First-principles data

At the PBEsol on HSE06 geometries level, F at an interstitial site complexed with Nb incorporated on the Zr sublattice in m-zirconium oxide (charge -2, spin 1, about C1 symmetry, nucleus: Zr with 7 O at 2.08 to 2.25 Å, 3.51 Å from the atom with the most spin) (remark: hardly checked against measurements for such a metal; the isotropic part lacks core polarization) shows an axial hyperfine parameter b of ⁹¹Zr (defined by A∥ = a + 2b) of -0.31 MHz.